Calculated properties

Cd2I2BrCl, sheet by PBE0@PBE → E_vac − E_CBM 3.21 eV
InGaNAs(11-20) surface (space group P3m1, no. 156), thickness t = 3.7 Å by revPBE+D3(BJ) → E_vac − E_CBM 3.67 eV
ordered Ge0.5Si0.5O2(010) surface (space group P2_1/c, no. 14), thickness t = 4.3 Å by DFT-PBEsol → E_vac − E_CBM 5.48 eV
3R-silver indium oxide(11-20) surface, thickness t = 6.6 Å by optB88-vdW → E_vac − E_CBM 4.79 eV
In2AsSb (space group Pmn21), (100) surface, 9.1 Å film by DFT-PBE → E_vac − E_CBM 3.98 eV
K3Cl2Br (space group Immm), (001) surface, 13.8 Å film by PBE+D3 → E_vac − E_CBM 1.45 eV
In4Te3S, sheet by DFT-HSE06 (remark: doubtful) → E_vac − E_CBM 3.50 eV
MgGeBr6, sheet by HSE06@PBE → E_vac − E_CBM 5.43 eV
AlBN2, slab cut parallel to the (11-20) plane, ≈8-Å-thick layer, film plane {110} in the underlying cubic frame, outermost Al exchanged for Sb by DFT-r2SCAN → E_vac − E_CBM 2.40 eV
pyrite-type zinc diselenide(110) surface, thickness t = 6.7 Å by WC → E_vac − E_CBM 4.35 eV
Y2Si2O7 (yttrium disilicate), slab cut parallel to the (110) plane, thickness: approx. 11 Å by HSE06@PBE → E_vac − E_CBM 1.78 eV
Ga2AlP2As(11-20) surface (space group P3m1, no. 156), thickness t = 3.9 Å by DFT-PBEsol → E_vac − E_CBM 3.81 eV